[PBEsol] molybdenum diarsenide [C2/m], (100) surface, 4.0 Å thick layer: average nearest-neighbor distance = 2.529 angstrom, slab thickness between the outermost nuclei = 2.152 angstrom, shortest interatomic distance d_min = 2.525 angstrom
[PBE] B20 NiSi [P213], (001) surface, 6.8 Å film: average nearest-neighbor distance = 2.324 angstrom, slab thickness between the outermost nuclei = 5.357 angstrom, shortest interatomic distance d_min = 2.292 angstrom